| Crystal | Case | Method | Remark | Thermodynamic charge transition level ε(+1/0) referenced to the GaN valence band maximum [eV] |
|---|---|---|---|---|
| Ge on Ga's site with added H near the interface of SiO2 on the polar faces of GaN | 3.2 Å into the GaN from interface 1, the Ga face, (0001), of GaN against SiO2 | r2SCAN | one site in one model; one charge is only metastable; the same calculation in HSE06 missed its lab check | 2.64 |